Q: What does DFT (PBEsol) give for PtNiSi₂ (No. 9) (remark: doubtful: it includes the strain energy of another functional's geometry)?
A: The formation energy is -0.65 eV/atom.